First-principles data

Task: estimate the GW (G0W0 from PBE) result for alpha-AlF3 (space group R-3c).
Answer: theoretical VBM–CBM gap 12.10 eV
Experimentally, it has a band gap of 11.0 eV (approximate value).

Task: estimate the PBE+D3 result for Sn2GeSi3N8 (space group Pm) (under biaxial strain of -3% in the (001) plane, other dimensions fixed).
Answer: theoretical VBM–CBM gap 2.20 eV

Task: estimate the LDA result for In3P2As (space group P3m1).
Answer: theoretical VBM–CBM gap 0.16 eV

Q: What does HSE06@PBE give for a 2D slab of Bi3SbTe6 (uniaxially strained by +1% along a shortest lattice vector)?
A: The theoretical VBM–CBM gap is 1.21 eV.

Task: estimate the revPBE result for NaAuO (space group Cmme) (on the lattice of InAuO).
Answer: theoretical VBM–CBM gap 1.64 eV

Task: estimate the GW (G0W0 from PBE) result for wurtzite ZnS (space group P63mc).
Answer: theoretical VBM–CBM gap 3.22 eV
In the lab, it shows a band gap of 3.91 eV (2H, 2 K, gap at Gamma).

Task: estimate the PBE0@PBE result for GaIn2N3 (space group P-3m1) (using the AlIn2N3 cell parameters).
Answer: theoretical VBM–CBM gap 2.07 eV

Q: What does HSE06@PBE give for Al2B3N4P (space group Cm) (at 6 GPa)?
A: The theoretical VBM–CBM gap is 0.70 eV.

Task: estimate the PBEsol result for PbBiFeTiO6 (space group Imm2) (biaxially strained by +1% in the (001) plane).
Answer: theoretical VBM–CBM gap 0.51 eV

Q: What does HSE06@PBE give for CO2 (space group P6_222)?
A: The theoretical VBM–CBM gap is 8.46 eV.

Task: estimate the LDA result for sinoite (Si2N2O).
Answer: theoretical VBM–CBM gap 4.78 eV

Q: What does HSE06@PBE give for Mg2ZnO3 (space group P-3m1) (biaxially strained by -1.2% in the (0001) plane)?
A: The theoretical VBM–CBM gap is 5.37 eV.